DFT results

HSE06@PBE gives monoclinic SnSi7Ge8 [Pm] (+2% biaxial strain in the (100) plane) a computed VBM–CBM gap of 0.62 eV.

GW (G₀W₀@PBE) predicts that rhombohedral Ru4GeSi3 [R3] (+1.5% uniaxial strain along [0001], other dimensions held) (remark: doubtful: the step to a band edge, which was taken from another method's bands, may not hold here) has a computed VBM–CBM gap of 0.27 eV.